With rev-vdW-DF2, we obtain for atomic iodine overlayer on the copper (111) surface (0.9 nm² cell) an adlayer formation energy per adsorbate at 1.1/nm², with gas-phase I2 as the reference state of -1.73 eV, an adlayer formation energy per adsorbate at 2.2/nm², with gas-phase I2 as the reference state of -1.75 eV, an adlayer formation energy per adsorbate at 3.3/nm², with gas-phase I2 as the reference state of -1.75 eV, an adlayer formation energy per adsorbate at 4.4/nm², with gas-phase I2 as the reference state of -1.76 eV, an adlayer formation energy per adsorbate at 5.5/nm², with gas-phase I2 as the reference state of -1.65 eV and an adlayer formation energy per adsorbate at 6.7/nm², with gas-phase I2 as the reference state of -1.49 eV. Calculations on an O atom (neighbours Ga at 1.83 Å (which has 4 O), Zn at 1.99 Å (4 O), In at 2.06 Å (4 O); 2.72 Å from the defect) at an O vacancy (charge +1; the missing O was bonded to 3 In; nearest metals In at 1.9 Å, In at 2.0 Å, In at 2.6 Å, Ga at 2.9 Å and In at 3.1 Å) in amorphous InGaZnO4 of low density (5.53 g/cm³) with LAK on r²SCAN geometries (remark: a learned potential made the glass; this form is never the stable one in HSE06) yield an integrated s spin density within the atom's PAW sphere of 0.005 electrons and an on-site p spin magnetisation within the PAW radius of 0.078 electrons.